Computed values

formula & system & functional & remark & result \\
\hline
interstitial H near the amorphous SiO$_{2}$/β-Ga$_{2}$O$_{3}$(010) interface & amorphous SiO$_{2}$ layer, 1.6 Å away from interface 2, bonded to 1 oxygen when the charge is +1 and to 1 gallium when it is -1 & HISS & one site in one model; includes a wider rearrangement of the stack; its depth differs with its charge; the same calculation in HSE06 missed its lab check & transition level above valence band of β-Ga2O3 (+1/-1) 4.02 eV \\
C on O's site with added H near the interface of amorphous Al2O3 on β-Ga2O3(-201) & 0.8 Å from interface 1 on the β-Ga$_{2}$O$_{3}$ side & HISS & one site in one model; a metastable level in HSE06; the same calculation in HSE06 missed its lab check & transition level above valence band of β-Ga2O3 (0/-1) 2.96 eV \\